* Te(SiMe3)2 adsorbed on α-cristobalite SiO2(101) with 4.9 single silanols per nm², adsorbed without dissociation, 0.61/nm²: HSE06-D3//r²SCAN+rVV10 (remark: the same calculation in r2SCAN+rVV10 missed its lab check) energy of adsorption, negative when adsorption is favorable -1.05 eV